Simulation summary

Hg3MoO4 (space group P2/c) was studied in derived from perturbation theory for the dielectric response (r2SCAN), where its in-plane optical anisotropy Δn equals 1.06.